DFT results

SiCl4 adsorbed on monolayer WSe2 (freestanding) (coverage 0.66 per nm², intact) was studied in rev-vdW-DF2//r2SCAN+rVV10 (remark: not checked against measurements), where its adsorption energy (negative if bound) equals -0.35 eV.

C on Si's site near the interface of nitrided SiO2 on 4H-SiC(11-20) (2.3 Å into the 4H-SiC from interface 2, at a site bonded to 3 C + 1 N) was studied in HSE06 (remark: one site in one model; this method missed its lab check), where its C-13 A_iso for the atom with the most unpaired spin in the +1 charge state equals 87.2 MHz.

a supported Cu_6 cluster on a single layer of MoS2 (lowest flat-lying form) was studied in r2SCAN+rVV10, where its d_min(Cu-Cu) in the cluster equals 2.37 Å, its d_min(S_surf) equals 2.21 Å, its overall charge state of the cluster from Bader charge analysis equals 0.77 e, its μ_spin(cluster), Hirshfeld equals 0.0 Bohr magnetons and its cluster–support adhesion energy, E_adh (gas-phase cluster fixed in the adsorbed geometry as reference, positive for binding) equals 3.67 eV.

Si on N's site in β-Si3N4 (P63/m) (on the N site with 3 Si neighbours at a mean 1.73 Å, net spin 1 μB at charge 0 and 0 μB at charge -1, in a metastable form at charge -1) was studied in r²SCAN (remark: one charge is never the lowest (negative U); such energies were too low in their lab check), where its classical (Franck-Condon) emission energy for radiative electron capture at charge 0 equals 0.69 eV, its vertical absorption energy for exciting an electron from the defect at charge -1 to the conduction band equals 2.09 eV, its vertical transition energy for radiative hole capture, initial charge state -1 equals 2.90 eV and its optical ionization energy (vertical) for hole detrapping from charge 0 equals 4.30 eV.

Within PBEsol + Landauer transport, C impurity atom in an interstitial site of the asymmetric 33.6° Σ33 (-2 -13 5)/(-3 -3 2) GB in bcc Mo (site ranked 2 of 76 from the most stable by a learned potential, 0.72 solute atoms per nm²) (remark: the same calculation in r2SCAN missed its lab check on pure metals' clean boundaries) is found to have an increase in resistance-area product over the clean boundary of 0.028 fΩ m², a RA of 0.841 fΩ m², a mean electron reflectance with the (-2 -13 5) grain as the incident side of 51.8 %, a mean electron reflectance with the (-3 -3 2) grain as the incident side of 50.9 % and a conductance per area from the Landauer formula of 0.6104 ×10¹⁵ S/m².

Within ωB97X-D3(BJ), gaseous GaCl(OH)2⁺ (doublet, cation of: chlorodihydroxogallium) is found to have a Ga partial atomic charge (Hirshfeld) of 0.80 e, a Cl partial atomic charge (Hirshfeld) of -0.02 e, a lowest Hirshfeld charge on a single hydroxo ligand of -0.10 e, a max q_Hirshfeld(OH ligand) of 0.33 e, a Hirshfeld atomic spin population of gallium of 0.02 and a Hirshfeld atomic spin population of chlorine of 0.02.

Within r2SCAN+rVV10//rev-vdW-DF2, CH2CHCH(a) → CH2CCH(a) + H(a) on RhAl(110)-Al/Rh (remark: not checked against measurements) is found to have a Δ_rE for separately adsorbed species of -0.51 eV.

Within r2SCAN+rVV10, isolated Rh atom on free-standing monolayer 1H-MoS2 containing a tilt grain boundary of misorientation angle 21.8° made of 5- and 7-membered rings with Mo-Mo homoelemental bonds (where it lands, in a periodic sheet of 120 atoms) (remark: the cell has a second, opposite boundary; the spin state depends on the k-mesh) is found to have a highest occupied level relative to vacuum on the atom side of -5.45 eV and an energy of the lowest unoccupied state referenced to the atom-side vacuum level of -5.31 eV.